Computed values

HISS gives Cu10Hg4AlGa [Cmmm] (remark: doubtful: the cell and its end members may not have kept one structure) an E_mix (ref. Cu5Hg2Al and Cu5Hg2Ga, both I4/mmm) of 0.370 meV atom⁻¹.